Computed values

Q: What does r²SCAN+rVV10 give for a C atom (in C2H6N; bonded to 3 H and N; C-N 1.47 Å; one of 2 alike) of reacted Sn(NMe2)4 (split into C4H12N2Sn (with no bond to the surface), C2H6N (on Si) and C3H9N (with CH3 from the slab, with no bond to the surface)) on α-cristobalite SiO2(101) with 2.4 OSiMe3 and 2.4 OH per nm² (coverage 0.61 per nm²) (remark: one of several forms of this termination; other products may be lower)?
A: The distance from C to its nearest bonded H neighbour is 1.09 Å, the largest bond length d(C–H) is 1.10 Å and the height above the topmost non-hydrogen atom of the adsorbate-free surface is -1.1 Å.

Q: What does r²SCAN+rVV10 give for a C atom (in C3H9Si; bonded to 3 H and Si, and to Mo of the surface; one of 2 alike) of the adsorbed product of the step SiHMe3 → SiMe3* + H* on pristine Mo(110) (surface concentration Γ = 0.89 nm⁻²) (remark: the product may have lower forms)?
A: The distance from C to its nearest bonded H neighbour is 1.09 Å, the largest bond length d(C–H) is 1.12 Å, the C-Si bond distance is 1.92 Å, the bond length between adsorbate C and surface Mo is 2.65 Å and the height above the topmost non-hydrogen atom of the adsorbate-free surface is 2.8 Å.

Task: estimate the r²SCAN+rVV10 result for a C atom (bonded to 3 H and Si; C-Si 1.89 Å) of intact adsorbed SiMe3(NEt2) on O(2×2)/Ru(0001) surface with hcp-site O at 1/4 ML coverage (surface concentration Γ = 0.99 nm⁻²).
Answer: distance from C to its nearest bonded H neighbour 1.09 Å, largest bond length d(C–H) 1.12 Å and height above the topmost non-hydrogen atom of the adsorbate-free surface 1.5 Å